| compound | symmetry | case | theory | remark | result |
|---|---|---|---|---|---|
| HgGeBi2 | I-42d, No. 122 | - | TPSS | doubtful: it includes the strain energy of another functional's geometry | energy of formation 0.2 eV/atom |
| Sr2Ni4GaGe | P21/m, No. 11 | 2/2 superlattice | r²SCAN | - | volume 19 Å³/atom |
| Ti2Pd3Pt3 | R-3m, No. 166 | 1/1 superlattice | EAM (force field) | - | shear modulus (Hill average) 44.35 GPa; Young's modulus (Hill average) 123.8 GPa; Poisson's ratio (Hill average) 0.396; longitudinal speed of sound in a polycrystal 4.386 km/s; transverse speed of sound in a polycrystal 1.817 km/s; elastic Debye temperature 245.7 K |
| ZrTaNbMoS8 | Pm | 2 + 2 superlattice | r²SCAN+D3(BJ) | - | mean distance from Ta to its 6 nearest neighbours 2.465 Å; mean distance from Nb to its 6 nearest neighbours 2.470 Å |